Relaxed structures from a DFT study of these cases:
- N on O's site with added H near the interface of amorphous Al2O3 on bixbyite In2O3(001)
- N on O's site near the interface of amorphous Al2O3 on bixbyite In2O3(001)

They can include metastable forms and reference structures, such as a clean host or a free molecule. Learned potentials proposed many of the starting structures, and made any amorphous part.

A periodic cell (Al44In48NO137, charge +5), relaxed in r2SCAN:
230
Lattice="10.1571 0 0 0 10.1571 0 0 0 26.5713" pbc="T T T"
O 6.506 3.987 0.207
O 1.996 4.607 0.312
O 3.892 9.479 0.272
In 0.009 5.055 0.781
In 2.674 7.823 0.758
In 7.516 7.759 1.033
In 0.171 9.813 0.969
In 5.304 0.568 1.148
In 7.912 2.691 1.071
In 5.224 5.392 1.118
In 2.691 2.784 1.166
O 9.325 1.231 2.069
O 0.989 6.444 2.06
O 6.274 9.113 2.09
O 3.919 6.831 2.188
O 1.683 9.14 2.332
O 8.807 4.159 2.414
O 6.696 6.336 2.447
O 8.998 8.651 2.402
O 3.698 1.302 2.511
O 4.186 4.104 2.472
O 6.554 1.734 2.603
O 1.526 3.493 2.795
In 2.495 5.34 2.977
In 7.817 0.097 3.24
In 0.406 7.786 3.526
In 5.463 7.781 3.534
In 9.97 2.678 3.575
In 4.982 2.57 3.655
In 2.595 0.143 3.848
In 7.804 5.269 3.89
O 3.994 8.799 4.684
O 8.719 1.259 4.812
O 1.294 1.636 4.828
O 1.868 6.165 4.839
O 9.135 6.802 4.758
O 6.763 9.223 4.82
O 6.252 3.732 4.881
O 6.376 6.51 5.139
O 1.209 9.05 5.112
O 9.124 4.025 5.19
O 4.068 1.497 5.299
In 2.669 7.764 6.043
In 0.056 0.409 6.12
In 7.77 2.649 6.117
In 0.132 5.555 6.111
In 7.775 7.814 6.124
In 5.208 9.968 6.147
In 2.522 2.503 6.287
In 5.516 5.076 6.312
O 6.357 1.331 7.137
O 4.104 6.324 7.099
O 1.284 4.034 7.199
O 9.158 9.095 7.157
O 8.726 6.346 7.522
O 1.281 6.884 7.502
O 3.617 9.122 7.481
O 1.578 1.137 7.577
O 9.031 1.714 7.639
O 6.885 4.122 7.563
O 6.383 8.721 7.58
O 3.914 3.434 7.809
In 2.575 5.458 8.303
In 7.738 0.077 8.399
In 9.912 7.777 8.741
In 0.437 2.563 8.752
In 5.931 2.647 8.758
In 4.874 7.82 8.762
In 2.566 0.019 9.041
In 7.845 5.28 9.126
N 3.711 3.304 9.278
O 3.904 1.944 9.572
O 2.408 3.655 9.596
O 6.372 6.776 9.837
O 3.555 6.441 9.878
O 1.307 8.681 9.885
O 8.711 9.172 9.937
O 6.781 1.185 9.986
O 9.353 3.712 9.957
O 6.537 4.017 10.303
O 9.187 6.447 10.343
O 4.08 9.307 10.275
O 1.29 1.307 10.377
In 5.257 5.525 11.289
In 2.695 7.846 11.342
In 7.703 7.765 11.342
In 7.856 2.656 11.357
In 0.109 9.93 11.361
In 5.245 0.468 11.455
In 10.112 4.984 11.546
In 2.559 2.504 11.627
O 4.084 3.959 12.123
O 1.24 6.442 12.332
O 6.291 9.07 12.278
O 9.204 1.341 12.391
O 6.426 1.798 12.635
O 6.8 6.293 12.607
O 4.056 6.841 12.622
O 1.26 3.695 12.702
O 8.667 4.076 12.742
O 9.107 8.714 12.67
O 1.708 9.196 12.665
O 3.676 1.228 12.836
In 2.733 5.296 13.401
In 7.697 0.094 13.504
In 4.96 2.755 13.916
In 0.427 7.706 13.903
In 9.942 2.726 14.042
In 5.491 7.705 14
In 7.828 5.316 14.267
In 2.53 0.042 14.374
O 3.758 4.215 14.791
O 8.905 6.984 14.907
O 6.971 8.927 14.9
O 4.159 9.039 15.002
O 1.071 1.458 15.096
O 6.699 3.565 15.116
O 8.678 1.145 15.204
O 5.818 1.221 15.155
O 2.099 6.356 15.199
O 6.026 6.092 15.275
O 9.345 4.201 15.394
O 1.076 8.974 15.437
Al 7.239 1.995 15.823
Al 8.017 8.096 15.989
Al 4.778 0.157 16.082
Al 10.141 0.2 16.15
O 3.334 1.181 16.252
Al 6.04 4.718 16.345
Al 3.091 4.928 16.308
O 1.613 3.916 16.441
Al 1.734 7.299 16.724
Al 1.924 2.138 16.796
Al 0.059 4.785 16.813
O 9.128 9.09 16.947
O 4.611 4.065 17.132
O 0.173 6.521 17.248
O 7.05 7.593 17.347
O 7.501 4.866 17.404
O 5.652 9.96 17.522
O 0.618 1.128 17.561
O 7.31 2.099 17.559
O 3.021 6.215 17.578
O 1.454 8.573 17.974
O 9.797 3.969 18.414
Al 7.504 6.304 18.422
Al 9.859 8.147 18.374
O 2.423 2.834 18.525
Al 8.034 3.458 18.487
Al 5.886 8.401 18.5
Al 4.149 3.235 18.624
Al 6.511 0.865 18.717
O 4.184 8.197 18.925
Al 0.734 0.74 19.314
Al 3.761 6.415 19.311
O 5.986 6.528 19.259
Al 2.592 8.784 19.29
O 4.99 1.824 19.365
O 8.807 6.977 19.443
Al 1.11 3.603 19.514
O 6.837 9.437 19.569
O 9.749 9.538 19.633
O 6.899 3.955 19.716
O 4.206 4.606 19.705
O 2.434 0.305 19.771
O 7.705 1.498 19.998
O 2.177 7.272 20.094
O 0.288 2.201 20.248
Al 5.902 5.313 20.612
Al 8.225 9.898 20.649
O 1.831 4.74 20.669
Al 3.934 1.041 20.767
Al 6.513 2.595 20.921
O 4.361 6.354 21.199
Al 8.499 6.851 21.251
Al 1.53 6.345 21.428
O 3.099 2.463 21.546
Al 3.636 4.264 21.522
O 5.556 1.239 21.718
Al 9.344 2.322 21.686
O 7.247 5.75 21.717
O 5.448 3.952 21.789
O 7.855 8.44 21.777
O 3.731 9.505 21.76
O 9.146 0.578 22.034
O 9.994 6.189 21.971
O 7.803 3.017 22.089
Al 3.984 7.747 22.192
O 0.245 3.412 22.653
O 2.344 7.311 22.734
O 1.476 0.981 22.981
Al 1.943 2.84 22.966
Al 6.902 4.264 23.057
O 2.861 4.486 23.142
Al 2.923 0.011 23.171
Al 6.896 8.362 23.297
Al 10.154 0.068 23.373
Al 9.941 5.004 23.377
Al 5.698 1.224 23.459
O 5.188 7.783 23.509
O 0.106 8.552 23.891
O 6.855 10.06 23.967
O 4.073 0.957 24.111
O 8.399 4.735 24.125
O 6.162 2.751 24.168
O 6.053 5.385 24.165
O 7.911 7.433 24.373
Al 1.726 7.661 24.425
O 0.859 5.846 24.554
O 2.5 9.307 24.604
O 9.489 1.021 24.781
O 1.758 3.044 24.767
Al 4.845 6.455 24.863
Al 2.439 4.818 25.058
Al 7.46 5.865 25.165
Al 7.9 0.365 25.328
O 3.126 6.806 25.332
Al 9.418 7.808 25.318
Al 0.469 2.185 25.564
Al 5.329 3.275 25.611
Al 3.205 0.47 25.692
O 4.214 4.659 25.683
O 6.034 6.792 26.258
O 0.843 8.069 26.276
O 8.58 9.155 26.268
O 4.228 2.014 26.444
O 6.955 1.183 26.506
O 9.61 3.208 26.517
O 8.75 6.377 26.452
O 1.582 1.112 26.56

A periodic cell (Al44In48NO137, charge +4, net moment 1 μB), relaxed in r2SCAN:
230
Lattice="10.1571 0 0 0 10.1571 0 0 0 26.5713" pbc="T T T"
O 6.497 3.94 0.221
O 1.992 4.562 0.313
O 3.893 9.436 0.267
In 0.008 5.011 0.812
In 2.675 7.78 0.773
In 0.182 9.77 0.993
In 7.908 2.646 1.08
In 5.235 5.351 1.136
In 7.534 7.712 1.058
In 5.307 0.516 1.153
In 2.697 2.743 1.188
O 9.32 1.186 2.061
O 0.996 6.412 2.065
O 6.279 9.06 2.097
O 3.929 6.781 2.187
O 1.695 9.085 2.345
O 8.795 4.116 2.424
O 9.018 8.604 2.42
O 3.7 1.252 2.496
O 4.188 4.055 2.485
O 6.71 6.284 2.466
O 6.561 1.675 2.599
O 1.516 3.469 2.8
In 2.502 5.306 2.991
In 7.825 0.044 3.259
In 9.96 2.628 3.575
In 0.421 7.732 3.57
In 5.483 7.721 3.561
In 4.998 2.511 3.661
In 2.637 0.054 3.866
In 7.792 5.205 3.934
O 4.005 8.691 4.711
O 8.721 1.212 4.816
O 1.275 1.541 4.758
O 1.859 6.131 4.838
O 9.133 6.742 4.777
O 6.774 9.155 4.821
O 6.267 3.681 4.878
O 4.046 1.364 5.227
O 9.155 3.977 5.198
O 6.35 6.441 5.175
O 1.236 8.985 5.154
In 0.071 0.369 6.147
In 7.799 2.617 6.137
In 2.691 7.666 6.112
In 2.483 2.462 6.164
In 0.155 5.506 6.153
In 7.774 7.747 6.153
In 5.221 9.919 6.153
In 5.455 5.002 6.346
O 6.404 1.274 7.133
O 1.349 3.977 7.162
O 4.063 6.25 7.223
O 9.161 9.049 7.164
O 4.207 3.255 7.298
O 8.731 6.306 7.531
O 3.623 9.1 7.482
O 1.606 1.162 7.552
O 9.084 1.681 7.636
O 6.91 4.097 7.56
O 1.287 6.818 7.56
O 6.39 8.689 7.581
In 7.758 0.054 8.406
N 3.699 3.513 8.547
In 2.488 5.413 8.581
In 6.016 2.612 8.767
In 0.445 2.674 8.784
In 9.915 7.746 8.761
In 4.875 7.81 8.767
In 2.545 0.014 9.004
In 7.812 5.267 9.15
O 3.866 2.43 9.322
O 9.072 3.612 9.887
O 6.409 6.824 9.85
O 1.308 8.694 9.888
O 8.742 9.188 9.945
O 6.728 1.135 10.009
O 1.571 4.177 10.026
O 3.612 6.528 9.974
O 1.376 1.349 10.317
O 6.403 4.043 10.308
O 9.198 6.427 10.343
O 4.069 9.389 10.256
In 5.264 5.621 11.313
In 7.753 7.774 11.349
In 0.139 10 11.34
In 2.593 2.746 11.423
In 7.817 2.717 11.379
In 0.096 4.914 11.407
In 2.695 7.893 11.379
In 5.229 0.469 11.505
O 4.106 4.062 12.126
O 6.316 9.084 12.286
O 9.219 1.38 12.372
O 1.241 6.482 12.352
O 6.82 6.333 12.621
O 3.643 1.353 12.735
O 6.436 1.817 12.657
O 8.745 4.129 12.701
O 4.057 6.91 12.68
O 9.133 8.764 12.662
O 1.71 9.262 12.66
O 1.334 3.7 12.812
In 2.725 5.334 13.421
In 7.734 0.121 13.489
In 4.941 2.798 13.883
In 0.433 7.743 13.885
In 9.984 2.769 14.017
In 5.513 7.748 14.008
In 7.878 5.338 14.235
In 2.536 0.124 14.331
O 3.83 4.299 14.805
O 8.922 7.018 14.91
O 6.984 8.981 14.911
O 4.165 9.118 14.964
O 1.071 1.481 15.116
O 6.72 3.607 15.085
O 8.687 1.17 15.196
O 5.807 1.286 15.161
O 2.124 6.368 15.235
O 6.085 6.152 15.286
O 9.357 4.214 15.405
O 1.102 8.996 15.432
Al 7.252 2.036 15.799
Al 8.018 8.117 15.983
Al 4.778 0.21 16.07
Al 10.152 0.219 16.141
O 3.341 1.23 16.256
Al 6.043 4.747 16.308
Al 3.109 4.969 16.313
O 1.638 3.943 16.45
Al 1.746 7.333 16.723
Al 1.922 2.161 16.795
Al 0.08 4.81 16.809
O 9.14 9.105 16.943
O 4.633 4.096 17.143
O 0.189 6.544 17.26
O 7.497 4.89 17.397
O 7.054 7.63 17.355
O 7.324 2.118 17.548
O 5.645 9.989 17.514
O 0.622 1.142 17.566
O 3.044 6.247 17.595
O 1.459 8.594 17.986
O 9.807 3.988 18.411
Al 7.487 6.323 18.414
Al 9.862 8.151 18.364
O 2.431 2.842 18.531
Al 8.038 3.491 18.463
Al 5.881 8.434 18.486
Al 4.158 3.247 18.616
Al 6.526 0.883 18.704
O 4.193 8.225 18.942
O 5.963 6.522 19.247
Al 0.737 0.74 19.309
Al 3.799 6.429 19.311
Al 2.594 8.787 19.304
O 5.004 1.838 19.372
O 8.796 6.981 19.44
Al 1.113 3.606 19.511
O 6.839 9.449 19.56
O 9.75 9.536 19.635
O 6.909 3.954 19.714
O 4.209 4.604 19.716
O 2.437 0.31 19.782
O 7.713 1.493 20.003
O 2.19 7.272 20.103
O 0.289 2.201 20.243
Al 5.904 5.303 20.61
Al 8.225 9.894 20.646
O 1.832 4.732 20.68
Al 3.939 1.038 20.766
Al 6.513 2.587 20.913
O 4.375 6.353 21.207
Al 8.499 6.845 21.244
Al 1.534 6.34 21.426
Al 3.635 4.252 21.525
O 3.102 2.452 21.551
O 5.56 1.228 21.719
Al 9.339 2.312 21.675
O 7.248 5.746 21.714
O 5.451 3.943 21.789
O 7.851 8.432 21.774
O 3.735 9.493 21.763
O 9.148 0.568 22.034
O 9.995 6.182 21.967
O 7.801 3.006 22.089
Al 3.988 7.736 22.202
O 0.243 3.399 22.646
O 2.348 7.294 22.739
O 1.476 0.963 22.978
Al 1.94 2.824 22.965
Al 6.9 4.246 23.059
O 2.865 4.464 23.149
Al 2.925 10.155 23.171
Al 6.898 8.342 23.299
Al 10.154 0.052 23.374
Al 9.943 4.991 23.371
Al 5.704 1.206 23.46
O 5.19 7.768 23.523
O 0.107 8.535 23.894
O 6.862 10.04 23.967
O 4.08 0.933 24.114
O 8.401 4.721 24.121
O 6.159 2.735 24.169
O 6.058 5.372 24.164
O 7.917 7.416 24.376
Al 1.73 7.64 24.432
O 0.863 5.826 24.549
O 2.502 9.287 24.601
O 9.489 0.996 24.786
O 1.749 3.017 24.764
Al 4.847 6.426 24.877
Al 2.438 4.789 25.064
Al 7.464 5.849 25.165
Al 7.905 0.33 25.337
O 3.128 6.779 25.338
Al 9.425 7.784 25.325
Al 0.471 2.156 25.576
Al 5.323 3.236 25.621
Al 3.209 0.44 25.698
O 4.218 4.63 25.683
O 6.046 6.753 26.269
O 0.851 8.042 26.275
O 8.585 9.124 26.282
O 4.224 1.978 26.445
O 6.945 1.15 26.498
O 9.603 3.177 26.522
O 8.76 6.345 26.453
O 1.583 1.079 26.565

A periodic cell (Al44In48NO137, charge +5), relaxed in r2SCAN:
230
Lattice="10.1571 0 0 0 10.1571 0 0 0 26.5713" pbc="T T T"
O 1.59 1.082 0.003
O 6.516 3.968 0.196
O 2.015 4.557 0.329
O 3.901 9.447 0.271
In 0.018 5.043 0.75
In 2.682 7.791 0.757
In 7.529 7.726 1.044
In 0.178 9.771 0.973
In 5.318 0.53 1.147
In 7.918 2.666 1.06
In 5.238 5.362 1.122
In 2.701 2.734 1.198
O 9.323 1.194 2.041
O 0.989 6.402 2.058
O 6.284 9.077 2.091
O 3.93 6.796 2.186
O 1.692 9.08 2.328
O 8.822 4.127 2.404
O 9.016 8.613 2.411
O 3.721 1.244 2.521
O 4.206 4.064 2.468
O 6.713 6.296 2.451
O 6.572 1.699 2.595
O 1.582 3.438 2.869
In 2.508 5.308 2.966
In 7.828 0.058 3.243
In 9.966 2.63 3.54
In 0.418 7.734 3.546
In 5.482 7.74 3.54
In 5.008 2.532 3.654
In 2.629 0.039 3.843
In 7.817 5.221 3.898
O 1.255 1.492 4.727
O 4.013 8.723 4.709
O 8.732 1.214 4.802
O 1.874 6.123 4.83
O 9.14 6.749 4.765
O 6.774 9.179 4.817
O 6.28 3.703 4.874
O 6.365 6.476 5.144
O 1.238 8.966 5.148
O 9.178 3.98 5.181
O 4.053 1.456 5.281
In 0.074 0.355 6.136
In 2.424 2.491 6.084
In 7.821 2.617 6.104
In 0.161 5.517 6.132
In 2.697 7.653 6.09
In 7.784 7.764 6.131
In 5.223 9.928 6.149
In 5.502 5.048 6.313
O 6.434 1.266 7.117
O 1.393 3.982 7.143
O 4.058 6.189 7.22
O 9.172 9.044 7.162
O 1.646 1.184 7.545
O 4.275 3.207 7.476
O 6.927 4.109 7.533
O 8.73 6.305 7.52
O 1.283 6.821 7.547
O 3.625 9.068 7.473
O 9.097 1.676 7.628
O 6.389 8.681 7.572
In 7.769 0.025 8.404
N 3.634 3.399 8.569
In 2.457 5.429 8.589
In 6.155 2.595 8.759
In 0.445 2.659 8.793
In 9.905 7.73 8.762
In 4.884 7.805 8.777
In 2.512 10.108 8.984
In 7.813 5.275 9.151
O 3.92 2.554 9.454
O 9.05 3.592 9.876
O 6.408 6.815 9.857
O 1.299 8.661 9.893
O 8.749 9.172 9.947
O 6.733 1.097 10.012
O 1.556 4.167 10.021
O 3.614 6.511 9.966
O 4.062 9.384 10.243
O 1.405 1.334 10.307
O 6.395 4.035 10.295
O 9.196 6.416 10.343
In 5.263 5.609 11.333
In 7.819 2.713 11.404
In 0.088 4.913 11.418
In 7.753 7.766 11.365
In 2.694 7.882 11.391
In 0.139 9.986 11.354
In 5.217 0.451 11.521
In 2.55 2.725 11.498
O 4.089 4.052 12.128
O 1.24 6.479 12.349
O 6.311 9.072 12.292
O 9.225 1.375 12.372
O 6.82 6.319 12.624
O 6.425 1.809 12.653
O 8.738 4.127 12.706
O 4.06 6.903 12.68
O 9.132 8.755 12.669
O 1.713 9.258 12.661
O 3.637 1.34 12.75
O 1.308 3.711 12.835
In 2.721 5.339 13.434
In 7.73 0.112 13.499
In 4.936 2.79 13.902
In 0.433 7.728 13.903
In 9.968 2.764 14.044
In 5.507 7.741 14.027
In 7.87 5.334 14.25
In 2.527 0.113 14.352
O 3.813 4.289 14.808
O 8.914 7.014 14.914
O 6.981 8.973 14.916
O 4.159 9.108 14.972
O 1.066 1.478 15.122
O 6.71 3.598 15.091
O 8.68 1.17 15.196
O 5.805 1.272 15.159
O 2.108 6.376 15.232
O 6.073 6.138 15.287
O 9.345 4.215 15.415
O 1.091 8.998 15.435
Al 7.243 2.029 15.807
Al 8.017 8.114 15.994
Al 4.774 0.202 16.078
Al 10.148 0.216 16.152
O 3.337 1.226 16.254
Al 6.043 4.741 16.321
Al 3.104 4.956 16.323
O 1.627 3.939 16.451
Al 1.74 7.324 16.736
Al 1.918 2.158 16.803
Al 0.07 4.806 16.82
O 9.134 9.105 16.952
O 4.627 4.088 17.145
O 0.18 6.541 17.265
O 7.496 4.883 17.404
O 7.051 7.62 17.359
O 5.642 9.982 17.519
O 0.619 1.141 17.573
O 7.316 2.115 17.552
O 3.035 6.238 17.597
O 1.456 8.589 17.99
O 9.803 3.983 18.419
Al 7.489 6.317 18.421
Al 9.858 8.15 18.374
O 2.428 2.842 18.533
Al 8.036 3.482 18.473
Al 5.879 8.425 18.494
Al 4.155 3.243 18.622
Al 6.521 0.877 18.707
O 4.188 8.217 18.944
Al 0.734 0.739 19.317
Al 3.789 6.425 19.315
O 5.967 6.524 19.257
Al 2.591 8.786 19.307
O 5.002 1.837 19.375
O 8.796 6.977 19.448
Al 1.11 3.604 19.517
O 6.836 9.447 19.565
O 9.749 9.535 19.642
O 6.907 3.957 19.72
O 4.206 4.605 19.716
O 2.436 0.31 19.783
O 7.712 1.495 20.001
O 2.187 7.272 20.111
O 0.289 2.2 20.253
Al 5.898 5.302 20.611
Al 8.222 9.894 20.647
O 1.829 4.731 20.686
Al 3.934 1.038 20.767
Al 6.508 2.585 20.912
O 4.368 6.347 21.212
Al 8.496 6.843 21.251
Al 1.526 6.338 21.431
Al 3.632 4.255 21.527
O 3.1 2.454 21.554
O 5.556 1.226 21.719
Al 9.336 2.311 21.68
O 7.242 5.742 21.723
O 5.446 3.941 21.791
O 7.848 8.431 21.776
O 3.729 9.492 21.766
O 9.142 0.568 22.038
O 9.989 6.178 21.98
O 7.797 3.005 22.09
Al 3.978 7.737 22.196
O 0.238 3.393 22.663
O 2.342 7.289 22.747
O 1.477 0.962 22.983
Al 1.94 2.822 22.965
Al 6.893 4.244 23.055
O 2.862 4.467 23.154
Al 2.925 10.154 23.176
Al 6.892 8.352 23.295
Al 10.154 0.051 23.371
Al 9.934 4.985 23.38
Al 5.7 1.21 23.457
O 5.182 7.778 23.519
O 0.104 8.533 23.892
O 6.859 10.047 23.967
O 4.08 0.934 24.12
O 8.387 4.722 24.125
O 6.156 2.741 24.167
O 6.039 5.379 24.155
O 7.903 7.416 24.371
Al 1.723 7.642 24.434
O 0.856 5.81 24.571
O 2.499 9.289 24.609
O 9.496 0.995 24.79
O 1.768 3.011 24.77
Al 4.841 6.456 24.866
Al 2.446 4.781 25.056
Al 7.451 5.849 25.166
Al 7.904 0.342 25.329
O 3.124 6.782 25.343
Al 9.412 7.791 25.313
Al 0.481 2.154 25.57
Al 5.329 3.237 25.621
Al 3.212 0.445 25.698
O 4.224 4.633 25.679
O 6.037 6.768 26.26
O 0.842 8.037 26.274
O 8.578 9.131 26.274
O 8.748 6.356 26.445
O 6.949 1.168 26.492
O 4.231 1.986 26.456
O 9.621 3.189 26.511

A periodic cell (Al44In48NO137, charge +5), relaxed in HSE06:
230
Lattice="10.1571 0 0 0 10.1571 0 0 0 26.5713" pbc="T T T"
O 1.576 1.091 0.009
O 6.459 3.918 0.26
O 1.986 4.546 0.327
O 3.893 9.474 0.281
In 2.703 7.812 0.737
In 0 5.029 0.759
In 7.526 7.728 1.04
In 0.174 9.773 0.981
In 7.904 2.65 1.065
In 5.234 5.364 1.133
In 5.311 0.541 1.153
In 2.694 2.742 1.202
O 9.315 1.189 2.052
O 0.939 6.369 2.092
O 6.278 9.075 2.088
O 3.914 6.797 2.172
O 1.682 9.07 2.325
O 8.799 4.109 2.415
O 9.003 8.621 2.418
O 3.715 1.253 2.536
O 4.189 4.081 2.492
O 6.707 6.307 2.458
O 6.554 1.686 2.611
O 1.572 3.434 2.865
In 2.486 5.311 2.962
In 7.818 0.061 3.244
In 9.964 2.628 3.534
In 0.401 7.737 3.539
In 5.479 7.752 3.534
In 5.001 2.547 3.656
In 2.619 0.032 3.828
In 7.821 5.23 3.894
O 1.257 1.482 4.725
O 4.011 8.738 4.704
O 8.735 1.219 4.801
O 1.882 6.12 4.837
O 9.137 6.749 4.772
O 6.768 9.188 4.82
O 6.28 3.716 4.878
O 6.371 6.49 5.14
O 1.233 8.963 5.135
O 9.182 3.988 5.181
O 4.062 1.495 5.303
In 0.069 0.354 6.125
In 2.409 2.472 6.088
In 7.828 2.624 6.093
In 0.166 5.52 6.124
In 2.692 7.657 6.078
In 7.782 7.773 6.127
In 5.222 9.94 6.147
In 5.525 5.067 6.309
O 6.446 1.276 7.111
O 1.41 3.974 7.14
O 4.062 6.173 7.214
O 9.165 9.053 7.152
O 1.641 1.174 7.548
O 4.302 3.212 7.547
O 6.938 4.124 7.528
O 8.73 6.319 7.525
O 1.279 6.819 7.539
O 3.622 9.061 7.465
O 9.1 1.684 7.623
O 6.381 8.692 7.569
In 7.768 0.028 8.392
N 3.658 3.387 8.603
In 2.453 5.444 8.579
In 6.213 2.608 8.756
In 0.439 2.668 8.794
In 9.899 7.737 8.752
In 4.88 7.817 8.774
In 2.499 10.096 8.98
In 7.818 5.29 9.155
O 3.94 2.596 9.498
O 9.045 3.599 9.871
O 6.397 6.819 9.855
O 1.29 8.663 9.881
O 8.748 9.178 9.928
O 6.735 1.104 10.001
O 1.546 4.194 10.009
O 3.602 6.533 9.956
O 4.059 9.402 10.226
O 1.41 1.357 10.295
O 6.404 4.048 10.291
O 9.194 6.428 10.344
In 5.259 5.621 11.336
In 0.133 10.008 11.338
In 7.824 2.734 11.412
In 0.096 4.944 11.422
In 7.737 7.781 11.352
In 2.686 7.889 11.394
In 5.217 0.458 11.509
In 2.54 2.751 11.51
O 4.077 4.082 12.129
O 6.308 9.089 12.282
O 9.221 1.39 12.366
O 1.236 6.5 12.403
O 6.425 1.816 12.639
O 6.812 6.336 12.616
O 9.111 8.781 12.633
O 1.718 9.296 12.608
O 3.643 1.365 12.723
O 8.743 4.152 12.697
O 4.052 6.911 12.678
O 1.303 3.746 12.825
In 7.723 0.122 13.492
In 2.729 5.36 13.471
In 4.937 2.782 13.894
In 0.383 7.785 13.881
In 9.969 2.787 14.031
In 5.5 7.748 14.027
In 7.861 5.341 14.244
In 2.503 0.136 14.338
O 3.797 4.243 14.807
O 8.91 7.011 14.903
O 6.989 8.964 14.897
O 4.158 9.138 14.924
O 1.066 1.549 15.12
O 6.708 3.599 15.086
O 8.667 1.179 15.185
O 5.804 1.277 15.154
O 6.064 6.127 15.278
O 2.206 6.356 15.32
O 0.989 9.129 15.296
O 9.329 4.21 15.405
Al 7.236 2.034 15.807
Al 8.017 8.111 15.986
Al 4.766 0.203 16.062
Al 10.117 0.245 16.121
O 3.325 1.214 16.232
Al 6.051 4.734 16.323
Al 3.123 4.901 16.341
O 1.617 3.929 16.464
Al 1.912 2.147 16.788
Al 0.045 4.756 16.826
Al 1.777 7.14 16.87
O 9.137 9.097 16.939
O 4.645 4.058 17.147
O 0.165 6.481 17.277
O 7.496 4.872 17.415
O 7.05 7.608 17.351
O 5.632 9.977 17.507
O 0.625 1.119 17.561
O 7.311 2.105 17.551
O 3.042 6.12 17.691
O 1.472 8.527 17.95
O 9.793 3.946 18.424
Al 7.492 6.314 18.424
Al 9.852 8.159 18.354
O 2.434 2.829 18.53
Al 8.026 3.463 18.483
Al 5.88 8.422 18.479
Al 4.161 3.231 18.634
Al 6.512 0.871 18.707
O 4.191 8.187 18.917
Al 0.746 0.737 19.308
O 5.973 6.506 19.261
Al 2.598 8.764 19.283
O 4.995 1.814 19.377
Al 3.818 6.402 19.361
O 8.799 6.985 19.439
Al 1.12 3.592 19.516
O 6.841 9.44 19.547
O 9.762 9.532 19.62
O 6.906 3.933 19.731
O 4.231 4.577 19.744
O 2.441 0.282 19.768
O 7.709 1.483 20.002
O 2.206 7.273 20.12
O 0.299 2.189 20.25
Al 5.918 5.284 20.623
Al 8.232 9.886 20.634
O 1.841 4.726 20.676
Al 3.938 1.025 20.773
Al 6.517 2.573 20.929
O 4.38 6.345 21.216
Al 8.507 6.841 21.244
Al 1.547 6.329 21.433
Al 3.645 4.23 21.535
O 3.102 2.438 21.558
O 5.555 1.224 21.727
Al 9.344 2.3 21.679
O 7.265 5.733 21.715
O 5.461 3.934 21.813
O 7.851 8.429 21.767
O 3.734 9.494 21.776
O 9.159 0.555 22.028
O 10.007 6.182 21.967
O 7.805 2.987 22.104
Al 3.987 7.735 22.203
O 0.242 3.396 22.646
O 2.356 7.286 22.749
O 1.479 0.962 22.992
Al 1.935 2.82 22.965
Al 6.913 4.241 23.065
O 2.859 4.453 23.148
Al 2.93 0.002 23.182
Al 6.896 8.354 23.29
Al 0.001 0.051 23.376
Al 9.954 4.992 23.367
Al 5.7 1.214 23.467
O 5.196 7.761 23.517
O 0.122 8.537 23.902
O 6.857 10.046 23.968
O 4.078 0.943 24.126
O 8.412 4.737 24.119
O 6.162 2.733 24.19
O 6.068 5.367 24.173
O 7.921 7.443 24.372
Al 1.738 7.642 24.432
O 0.874 5.818 24.559
O 2.506 9.295 24.614
O 9.489 0.993 24.789
O 1.744 3.017 24.766
Al 4.85 6.421 24.872
Al 2.434 4.776 25.064
Al 7.473 5.879 25.14
Al 7.903 0.333 25.333
Al 9.431 7.8 25.323
O 3.137 6.797 25.351
Al 0.467 2.159 25.575
Al 5.312 3.25 25.624
Al 3.204 0.462 25.701
O 4.21 4.645 25.677
O 6.05 6.753 26.267
O 0.853 8.043 26.29
O 8.59 9.131 26.284
O 8.756 6.362 26.442
O 6.954 1.139 26.513
O 4.213 1.993 26.463
O 9.599 3.181 26.522
